| compound | space group | functional | result |
|---|---|---|---|
| GdYCu2O2S2 | P4mm | r²SCAN | average volume of gadolinium atoms by Bader partitioning 15.1 Å³; average volume of yttrium atoms by Bader partitioning 13.3 Å³; average volume of copper atoms by Bader partitioning 12.4 Å³; average volume of oxygen atoms by Bader partitioning 12.2 Å³; average volume of sulfur atoms by Bader partitioning 22.5 Å³ |
| CaMgSn | P2_1/m | r²SCAN | average volume of calcium atoms by Bader partitioning 15.9 Å³; average volume of magnesium atoms by Bader partitioning 8.8 Å³; average volume of tin atoms by Bader partitioning 56.1 Å³ |